Calculated properties

At the r²SCAN with independent particles and HSE06's gap level, tetragonal LaTcO5 (#141) shows an Abbe number (νd) of 9.8, a polarization-dependent absorption edge shift of 0.06 eV, an electronic contribution to the relative permittivity at the independent-particle level of 4.30, a theoretical maximum solar cell efficiency for a film 500 nm thick of 2.7 % and an abs. coeff. (589 nm) of 0.00 per μm.
At the r²SCAN with independent particles and HSE06's gap level, rhombohedral Ba2Pb2ZrO6 (#148) shows an Abbe number (νd) of 17.3, a polarization-dependent absorption edge shift of 0.09 eV, an electronic contribution to the relative permittivity at the independent-particle level of 4.06, a theoretical maximum solar cell efficiency for a film 500 nm thick of 0.9 % and an abs. coeff. (589 nm) of 0.00 per μm.
According to r²SCAN with independent particles and HSE06's gap, monoclinic Na2Tl12TiNb6O24 (#12) has an Abbe number (νd) of 14.6, a polarization-dependent absorption edge shift of 0.15 eV, an electronic contribution to the relative permittivity at the independent-particle level of 4.30, a theoretical maximum solar cell efficiency for a film 500 nm thick of 1.1 % and an abs. coeff. (589 nm) of 0.00 per μm.
According to r²SCAN with independent particles and HSE06's gap, rock salt magnesium selenide has an Abbe number (νd) of 16.4, a polarization-dependent absorption edge shift of 0.00 eV, an electronic contribution to the relative permittivity at the independent-particle level of 5.90, a theoretical maximum solar cell efficiency for a film 500 nm thick of 0.7 % and an abs. coeff. (589 nm) of 0.00 per μm. Measurements on it find an electronic permittivity of 5.9 (rock salt).
At the r²SCAN+rVV10 with independent particles and HSE06's gap level, monoclinic CsIn3S5 (#14) shows an Abbe number (νd) of 14.1.
At the r²SCAN with independent particles and HSE06's gap level, monoclinic calcium titanium silicate (#15) shows an Abbe number (νd) of 27.7, a polarization-dependent absorption edge shift of 0.13 eV, an electronic contribution to the relative permittivity at the independent-particle level of 3.75, a theoretical maximum solar cell efficiency for a film 500 nm thick of 0.0 % and an abs. coeff. (589 nm) of 0.00 per μm.
According to r²SCAN with independent particles and HSE06's gap, cubic LuBi3O6 (#206) has an Abbe number (νd) of 15.5, a polarization-dependent absorption edge shift of 0.00 eV, an electronic contribution to the relative permittivity at the independent-particle level of 5.59, a theoretical maximum solar cell efficiency for a film 500 nm thick of 0.9 % and an abs. coeff. (589 nm) of 0.00 per μm.
At the r²SCAN with independent particles and HSE06's gap level, Pb3ZnO4 (P213) shows an Abbe number (νd) of 9.8, a polarization-dependent absorption edge shift of 0.00 eV, an electronic contribution to the relative permittivity at the independent-particle level of 4.56, a theoretical maximum solar cell efficiency for a film 500 nm thick of 4.0 % and an abs. coeff. (589 nm) of 0.00 per μm.
According to r²SCAN with independent particles and HSE06's gap, orthorhombic La2ZnO4 (#62) has an Abbe number (νd) of 34.0, a polarization-dependent absorption edge shift of 0.66 eV, an electronic contribution to the relative permittivity at the independent-particle level of 3.65, a theoretical maximum solar cell efficiency for a film 500 nm thick of 0.0 % and an abs. coeff. (589 nm) of 0.00 per μm.
At the r²SCAN with independent particles and HSE06's gap level, orthorhombic Sr2AuO3 (#63) shows an Abbe number (νd) of 8.9, a polarization-dependent absorption edge shift of 0.41 eV, an electronic contribution to the relative permittivity at the independent-particle level of 5.10, a theoretical maximum solar cell efficiency for a film 500 nm thick of 3.5 % and an abs. coeff. (589 nm) of 0.00 per μm.
According to r²SCAN with independent particles and HSE06's gap, Hg2MoO4 (C2/c) has an Abbe number (νd) of 12.9, a polarization-dependent absorption edge shift of 0.21 eV, an electronic contribution to the relative permittivity at the independent-particle level of 5.15, a theoretical maximum solar cell efficiency for a film 500 nm thick of 0.7 % and an abs. coeff. (589 nm) of 0.00 per μm.
According to r²SCAN with independent particles and G0W0's gap, wolframite-type indium vanadate (#13) has an Abbe number (νd) of 12.9, a polarization-dependent absorption edge shift of 0.29 eV, an electronic contribution to the relative permittivity at the independent-particle level of 5.74, a theoretical maximum solar cell efficiency for a film 500 nm thick of 3.1 % and an abs. coeff. (589 nm) of 0.00 per μm.
At the r²SCAN with independent particles and HSE06's gap level, monoclinic CaHf2O5 (#14) shows an Abbe number (νd) of 49.2, a polarization-dependent absorption edge shift of 0.47 eV, an electronic contribution to the relative permittivity at the independent-particle level of 4.28 and an abs. coeff. (589 nm) of 0.00 per μm.
According to r²SCAN with independent particles and HSE06's gap, monoclinic mercurous tungstate (#14) has an Abbe number (νd) of 18.1, a polarization-dependent absorption edge shift of 0.39 eV, an electronic contribution to the relative permittivity at the independent-particle level of 4.24, a theoretical maximum solar cell efficiency for a film 500 nm thick of 0.3 % and an abs. coeff. (589 nm) of 0.00 per μm.
At the r²SCAN with independent particles and HSE06's gap level, rhombohedral Cd2TiNbO6 (#148) shows an Abbe number (νd) of 13.2, a polarization-dependent absorption edge shift of 0.00 eV, an electronic contribution to the relative permittivity at the independent-particle level of 4.62, a theoretical maximum solar cell efficiency for a film 500 nm thick of 3.7 % and an abs. coeff. (589 nm) of 0.00 per μm.
At the r²SCAN with independent particles and HSE06's gap level, tetragonal CaLaZnNbN4 (#82) shows an Abbe number (νd) of 14.1, a polarization-dependent absorption edge shift of 0.05 eV, an electronic contribution to the relative permittivity at the independent-particle level of 6.64, a theoretical maximum solar cell efficiency for a film 500 nm thick of 1.3 % and an abs. coeff. (589 nm) of 0.00 per μm.
According to r²SCAN with independent particles and G0W0's gap, Hf8O15 (P1) has an Abbe number (νd) of 17.6, a polarization-dependent absorption edge shift of 0.27 eV, an electronic contribution to the relative permittivity at the independent-particle level of 4.69, a theoretical maximum solar cell efficiency for a film 500 nm thick of 4.2 % and an abs. coeff. (230 nm) of 9.28 per μm.
According to r²SCAN+rVV10 with independent particles and HSE06's gap, monoclinic CsGa3S5 (#14) has an Abbe number (νd) of 20.8.
According to r²SCAN with independent particles and G0W0's gap, orthorhombic Mg6NbO8 (#65) has an Abbe number (νd) of 29.8, a polarization-dependent absorption edge shift of 1.01 eV, an electronic contribution to the relative permittivity at the independent-particle level of 3.38, a theoretical maximum solar cell efficiency for a film 500 nm thick of 0.6 % and an abs. coeff. (589 nm) of 0.00 per μm.
According to r²SCAN with independent particles and G0W0's gap, tetragonal LiLuMg18Se16S4 (#123) has an Abbe number (νd) of 24.8, a polarization-dependent absorption edge shift of 0.01 eV, an electronic contribution to the relative permittivity at the independent-particle level of 5.22, a theoretical maximum solar cell efficiency for a film 500 nm thick of 0.0 % and an abs. coeff. (589 nm) of 0.00 per μm.
According to r²SCAN with independent particles and HSE06's gap, hexagonal francium hydride (#194) has an Abbe number (νd) of 12.2, a polarization-dependent absorption edge shift of 0.00 eV, an electronic contribution to the relative permittivity at the independent-particle level of 2.75, a theoretical maximum solar cell efficiency for a film 500 nm thick of 0.4 % and an abs. coeff. (589 nm) of 0.00 per μm.
At the r²SCAN with independent particles and G0W0's gap level, rutile-type zirconium oxide shows an Abbe number (νd) of 40.4, a polarization-dependent absorption edge shift of 0.10 eV, an electronic contribution to the relative permittivity at the independent-particle level of 4.12, a theoretical maximum solar cell efficiency for a film 500 nm thick of 0.0 % and an abs. coeff. (230 nm) of 0.00 per μm. When ZrO2 (phase not stated) is measured, the electronic permittivity is 4.8 (refractive index squared).
According to r²SCAN with independent particles and HSE06's gap, orthorhombic Y5Si3N9 (#64) has an Abbe number (νd) of 17.9, a polarization-dependent absorption edge shift of 0.16 eV, an electronic contribution to the relative permittivity at the independent-particle level of 5.83, a theoretical maximum solar cell efficiency for a film 500 nm thick of 1.7 % and an abs. coeff. (589 nm) of 0.00 per μm.
According to r²SCAN+rVV10 with independent particles and HSE06's gap, monoclinic CsGa3Se5 (#14) has an Abbe number (νd) of 12.9.